| Crystal | Case | Functional | Remark | Result |
|---|---|---|---|---|
| the reaction Ir(MeCp)(cod)* → Ir(cyclo[C(CH2)CHCHCHCH])(cod)* + H* on Ir(211) precovered with 7.7 O per nm² | 1.82 nm² cell, cod: 1,5-cyclooctadiene | RPBE//rev-vdW-DF2 | - | E$_{TS}$ relative to the gas-phase reactant 2.61 eV |
| Si$_{3}$H$_{8}$* → SiH$_{3}$SiHSiH$_{3}$* + H* on F-precovered, Si-terminated tetragonal MoSi$_{2}$(112) (14.5 F/nm²) | periodic surface cell of 1.24 square nanometres | r²SCAN+rVV10//rev-vdW-DF2 | the same calculation in rev-vdW-DF2 missed its lab check on clean surfaces' barriers; the layer has a lower arrangement that the search missed; the surface itself rearranges; counts from the reactant's rearranged layer; may include a further rebuilding of the surface | E$_{TS}$ relative to the gas-phase reactant 0.65 eV; change in transition-state energy from the clean surface, with both energies relative to the gas 0.84 eV |
| surface step Si$_{2}$H$_{6}$* → SiH$_{3}$SiH$_{2}$* + H* on the Ni termination of δ-Ni$_{2}$Si(100) (cell axes b < a < c) covered beforehand with 2.9 CH$_{2}$CHCH$_{2}$ per nm² | periodic surface cell of 1.05 square nanometres | r²SCAN+rVV10//rev-vdW-DF2 | the same calculation in rev-vdW-DF2 missed its lab check on clean surfaces' barriers; the layer rearranges into a higher form than its reference, and a lower one may exist | E$_{TS}$ relative to the gas-phase reactant -2.20 eV; change in transition-state energy from the clean surface, with both energies relative to the gas 1.23 eV |
| N$_{2}$H$_{4}$(ads) → NH$_{2}$NH(ads) + H(ads) on Ru(0001) at an O precoverage of 5.9 nm⁻² | periodic surface cell of 1.02 square nanometres | rev-vdW-DF2 | this method missed its lab check on clean surfaces' barriers; any barrier to entering the layer is left out | E$_{TS}$ relative to the gas-phase reactant -0.79 eV |
| loss of one F atom from adsorbed MoF$_{6}$ to the Mo(110) surface, leaving MoF$_{5}$* and F*, at a CO precoverage of 10.7 per nm² | periodic surface cell of 1.12 square nanometres | optB88-vdW//rev-vdW-DF2 | the same calculation in rev-vdW-DF2 missed its lab check on clean surfaces' barriers; any barrier to entering the layer is left out | E$_{TS}$ relative to the gas-phase reactant -0.08 eV |
| Si$_{3}$H$_{8}$* → SiH$_{3}$SiHSiH$_{3}$* + H* on Co/Si-terminated CoSi(100) with 3.2 Me-amd per nm² | 1.56 nm² cell, Me-amd: N,N'-dimethylacetamidinate | RPBE//rev-vdW-DF2 | the layer has a lower arrangement that the search missed; the barrier may be far too high, as the path may not begin at the reactant's lowest pose | E$_{TS}$ relative to the gas-phase reactant 3.49 eV |
| bond scission in NbBr$_{5}$* yielding NbBr$_{4}$* + Br* on Si-terminated NbSi$_{2}$(10$\bar{1}$2) after adsorption of an additional 13.7 Si atoms nm⁻² | periodic surface cell of 1.53 square nanometres | RPBE//rev-vdW-DF2 | the layer has a lower arrangement that the search missed; the barrier may be too high, as the path starts above the reactants' lowest state; the surface itself rearranges | E$_{TS}$ relative to the gas-phase reactant 0.25 eV |
| SiH$_{4}$* dissociation to SiH$_{3}$* + H* over F-precovered (15.4 nm⁻²), Si-terminated C54-TiSi$_{2}$(111) | periodic surface cell of 1.36 square nanometres | r²SCAN+rVV10//rev-vdW-DF2 | the same calculation in rev-vdW-DF2 missed its lab check on clean surfaces' barriers; the layer has a lower arrangement that the search missed; the surface itself rearranges; counts from the reactant's rearranged layer; may include a further rebuilding of the surface; the barrier may be too low, as DFT didn't follow the whole path | E$_{TS}$ relative to the gas-phase reactant 1.05 eV |
| reaction Rh(MeCp)(chd)* → Rh(MeCp)* + chd* on Rh(111) precovered with 7.6 CO per nm² | 1.57 nm² cell, chd: 1,3-cyclohexadiene | rev-vdW-DF2 | this method missed its lab check on clean surfaces' barriers; the barrier may be too high, as the path starts above the reactants' lowest state; any barrier to entering the layer is left out | E$_{TS}$ relative to the gas-phase reactant -0.84 eV |
| the reaction Co(CO)4* → Co(CO)3* + CO* on Al/Co-terminated CoAl(110) precovered with 17.6 Co per nm² | 0.91 nm² cell | rev-vdW-DF2 | this method missed its lab check on clean surfaces' barriers | E$_{TS}$ relative to the gas-phase reactant -4.07 eV |
| reaction AlH3(N(CH3)3)* → AlH3* + N(CH3)3* on Al/Rh-terminated RhAl(110) precovered with 15.8 Rh per nm² | periodic surface cell of 1.01 square nanometres | rev-vdW-DF2 | this method missed its lab check on clean surfaces' barriers; only an estimate, as no saddle converged | E$_{TS}$ relative to the gas-phase reactant -1.93 eV |
| dissociation of adsorbed SiH$_{2}$I$_{2}$ into adsorbed SiH$_{2}$I and adsorbed I on the Si-terminated (10$\bar{1}$2) surface of TaSi$_{2}$ precovered with 6.5 I per nm² | periodic surface cell of 1.53 square nanometres | RPBE//rev-vdW-DF2 | the barrier may be far too high, as the path may not begin at the reactant's lowest pose; the layer rearranges into a higher form than its reference, and a lower one may exist; the search may have missed a lower arrangement of the layer; any barrier to entering the layer is left out | E$_{TS}$ relative to the gas-phase reactant 3.64 eV |